First-principles data

With DFT-PBEsol, we obtain for CaGeN2 [I-42d] a cell volume per atom of 13.0 A^3/atom.

With HSE06+D3, we obtain for tetragonal Zn2SeBr2 [#115] a cell volume per atom of 25.8 A^3/atom.

Calculations on monoclinic Zn3PICl2 [#6] with DFT-HSE06 yield a calculated Eg of 2.85 eV.

Calculations on trigonal Li3MgPd2Ge2 [#156] with DFT-r2SCAN yield a solar absorptance of a flat surface of 36 %, a plasmonic FOM (−Re ε/Im ε) at 633 nm of 0.82, a reflectance at 633 nm of 65 %, a luminous transmittance in daylight (10 nm film) of 50 %, a reflectance contrast between polarisations at 633 nm of 40 points and a second-highest principal plasma energy divided by the highest of 1.

Calculations on Li3Sn2Cl7 [P1] with r2SCAN+rVV10 yield a volumetric mass density of 3.25 g cm⁻³, an energy relative to competing phases of 18 meV per atom and a cohesive energy (E_coh) of 3.40 eV atom⁻¹.

Calculations on Li3AlBr6 [R3] with r2SCAN+rVV10 yield a net spin moment of 0.00 μB per atom.

Calculations on double perovskite Sr2ScTaO6 [#14] with DFT-PBEsol yield a volumetric mass density of 6.39 g cm⁻³.

With r2SCAN+rVV10, we obtain for tetragonal AgBr5Cl4 [#82] a principal component of the electric field gradient at the chlorine nucleus of 34.58 10²¹ V/m², a field-gradient asymmetry (Vxx − Vyy)/Vzz at the Cl nucleus of 0.27, a ³⁵Cl nuclear quadrupole resonance frequency of 34.56 MHz and a ³⁵Cl NQCC of 68.31 MHz.

Calculations on hexagonal copper(I) selenocyanate [#186] with DFT-r2SCAN yield a clamped-ion dielectric permittivity ε(∞) of 4.55, a min ω_opt(Γ) of 20 cm-1, a max. Gamma-point phonon frequency (incl. LO/TO splitting) of 2194 cm-1 and a dielectric factor 1/ε∞ − 1/ε0 in the Fröhlich coupling of 0.0352.

With DFT-HSE06, we obtain for tetragonal NaAcPo2 [#141] a calculated Eg^dir of 2.10 eV, a volumetric mass density of 6.99 g cm⁻³ and an energy relative to competing phases of 15 meV per atom.

With DFT-PBEsol, we obtain for tetragonal CaRuGe [#129] a lowest principal resistivity ρ_min at 300 K (phonon scattering only) of 40.04 μΩ·cm, an electrical resistivity anisotropy ratio (max/min) of 4.82, a resistivity due to phonon scattering at 77 K, calculated with Ziman's formula of 8.79 μΩ·cm, a relative temperature coefficient of the electron-phonon resistivity, d(ln ρ)/dT, at 300 K of 0.36 % per K, a Drude transport lifetime τtr at T = 300 K of 18.4 fs and a DFT-PBEsol intraband plasma frequency of 2.21 eV.

With rev-vdW-DF2, we obtain for SbF3 [Ama2] an E_form of -2.39 eV atom⁻¹. When it is measured, the formation enthalpy is -915.5 kJ/mol, or -2.372 eV/atom (orthorhombic, 298 K).

Calculations on monoclinic LiTeF5 [#5] with DFT (LDA) yield a volumetric mass density of 4.09 g cm⁻³.

With DFT-r2SCAN, we obtain for HfZrRh [Fmmm] a net spin moment of 0.00 μB per atom.

Calculations on orthorhombic beryllium silicon nitride [#33] with DFT-r2SCAN yield a maximum eigenvalue of the hole effective-mass tensor of 2.64 m_e, an energy separation to the next band at the valence band maximum of 0.02 eV, a minimum CB to CB+1 separation ΔE_min around the CBM of 0.22 eV and a smallest separation ΔE_min to the next band for near-edge hole states of 0.00 eV.

Calculations on inverse spinel magnesium orthostannate [#74] with DFT-HSE06 yield an E_form of -2.33 eV atom⁻¹.

With DFT-r2SCAN, we obtain for CrB-type yttrium monosilicide [#63] a cell volume per atom of 21.7 A^3/atom.

With DFT-r2SCAN, we obtain for TlSnBi [Imm2] a net spin moment of 0.00 μB per atom.

With DFT-PBEsol, we obtain for tetragonal MgAuGa4 [#140] an E_form of -0.17 eV atom⁻¹.

With DFT-PBEsol, we obtain for tetragonal Hf3Ir [#121] a volumetric mass density of 15.42 g cm⁻³ and a N(EF) of 1.07 per eV per atom.

With r2SCAN+rVV10, we obtain for cubic Rb2LuInF6 [#225] a volumetric mass density of 4.72 g cm⁻³, an energy relative to competing phases of 139 meV per atom and a cohesive energy (E_coh) of 4.68 eV atom⁻¹.

With r2SCAN+rVV10, we obtain for LaTh3C8 [C2] an E_form of -0.38 eV atom⁻¹.

Calculations on rhombohedral KBiTi2O6 [#146] with DFT-HSE06 yield a calculated Eg of 4.52 eV. In the lab, K0.5Bi0.5TiO3 (alloy, P4mm) shows an optical gap of 3.01 eV (ceramic, direct, (αhν)^2 plot, UV-visible Tauc plot).

With DFT-r2SCAN, we obtain for cubic Li2MgIn [#225] an E_form of -0.27 eV atom⁻¹.